{"compound": "GaAlSb2", "space_group": "P-4m2", "system": "P on Al's site, an ordered alloy", "method": "HSE06", "remark": "spin-orbit coupling matters here, and is left out", "(2+/+) charge transition level above the VBM [eV]": 0.35, "(2+/+) charge transition level below the CBM [eV]": 0.74, "(+/0) charge transition level above the VBM [eV]": 0.70, "(+/0) charge transition level below the CBM [eV]": 0.39}
{"compound": "bare β-Si3N4(0001)", "system": "Si atom (bonded to H and 3 N, and to N of the surface) of intact adsorbed SiH(NMe2)3, coverage 0.67 per nm²", "method": "r2SCAN ΔSCF on r2SCAN+rVV10 geometries", "remark": "its lab check passed, but had no case like this; the surface is metastable, as it has a lower form; at best metastable, as a reacted form is lower", "E_B(Si 2p3/2) (adsorbate-free surface E_vac = 0, calibrated to one experimental line) [eV]": 108.08, "silicon 2p3/2 core-electron binding energy shift (ΔCEBE) from the same level in the substrate [eV]": 1.27, "Si 2p3/2 BE shift from the substrate line (initial-state part only) [eV]": 1.26, "Si 2p3/2 final-state shift vs. the substrate line [eV]": 0.01}
{"compound": "Ni(CH₂CHCH₂)₂* → Ni(CH₂CHCH₂)(CH₂CHCH)* + H* on Cl-precovered Ni/Si-terminated NiSi(111) (5.2 Cl/nm²)", "system": "A = 1.16 nm²", "method": "RPBE//rev-vdW-DF2", "remark": "the barrier may be too high, as the path starts above the reactants' lowest state; the layer rearranges into a higher form than its reference, and a lower one may exist; the search may have missed a lower arrangement of the layer", "apparent activation energy relative to the gas-phase reactant [eV]": 1.92}
{"compound": "a-InGaZnO (In:Ga:Zn = 4:1:1)", "system": "O atom (bonded to 3 In and 1 Ga at 1.93 to 2.28 Å), melt-quench model no. 6, without defects", "method": "HSE06 on r2SCAN geometries", "remark": "such values missed their lab check; a learned potential made the glass; the sign means little, as η is near 1", "nuclear quadrupole coupling constant C_Q of ¹⁷O [MHz]": 2.30}